{"compound": "magnesium lanthanum palladium arsenide MgLa2Pd3As4", "space_group": "P-4m2", "system": "substitutional Cd on the Mg site, sublattice concentration 1/4", "method": "optB88-vdW", "remark": "doubtful: it includes the strain energy of another functional's geometry", "ΔE_sub [eV]": 0.96}